## tetragonal Ta₂HfSi₂ (#127), neutral vacant Si site (Va_{Si}), 40 atoms per supercell
HSE06 results
average DOS within approximately ±0.4 eV of the Fermi level: 0.238 states/eV per atom

## Ti4Co7Ge6 (Im-3m)
MVS results
average DOS within approximately ±0.4 eV of the Fermi level: 0.722 states/eV per atom

## rhombohedral NiCoHf₂Si₂ (#160), Ge substituting for Si (Ge_{Si}) (next to 3 Co and 1 Ni), 1 out of 8
MGGAC results
average DOS within approximately ±0.4 eV of the Fermi level: 0.558 states/eV per atom
spin polarisation near the Fermi level: -52.10 %
total spin moment m_s of the cell: 3.848 μB
highest spin magnetic moment among all atomic sites: 1.124 μB

## cubic InAgNi₄ (#216), Au substituting for Ag (Au_{Ag}), 1 out of 4
HISS results
remark: not the ground state; doubtful
average DOS within approximately ±0.4 eV of the Fermi level: 0.558 states/eV per atom

## ScSnTe (P4/nmm), Ti substituting for Sc, 1 in 8
r²SCAN+SOC results
average DOS within approximately ±0.4 eV of the Fermi level: 0.427 states/eV per atom

## V3W4C2N5 (P3m1)
mBEEF results
average DOS within approximately ±0.4 eV of the Fermi level: 0.303 states/eV per atom

## Zr3Ti3Au2 (Pmm2), neutral Au vacancy (site 2 of 2), 32-atom cell
HSE12s results
average DOS within approximately ±0.4 eV of the Fermi level: 0.729 states/eV per atom

## La6In2C (Fm-3m)
HISS results
average DOS within approximately ±0.4 eV of the Fermi level: 0.730 states/eV per atom

## 3R-NbSe₂, Ta substituting for Nb (Ta_{Nb}), 25% Ta substitution
r²SCAN+D3(BJ) results
remark: doubtful: the cells may differ in a second way, such as a distortion that only some of them made, so their differences needn't come from the stated change
average DOS within approximately ±0.4 eV of the Fermi level: 0.638 states/eV per atom

## D88 Zr₅Si₃, Co substituting for Si (Co_{Si}), 1 out of 12
PBEsol results
average DOS within approximately ±0.4 eV of the Fermi level: 0.665 states/eV per atom

## monoclinic AlAg₂Te₃ (#9), Cl substituting for Te (Cl_{Te}) (site 3 of 3), 1 out of 18
HSE06 results
average DOS within approximately ±0.4 eV of the Fermi level: 0.385 states/eV per atom

## Ni3Cu (P4/mmm), Pd substituting for Cu, 1 in 8
PBEsol results
average DOS within approximately ±0.4 eV of the Fermi level: 1.306 states/eV per atom
spin polarisation near the Fermi level: -56.68 %
total spin moment m_s of the cell: 13.78 μB
highest spin magnetic moment among all atomic sites: 0.663 μB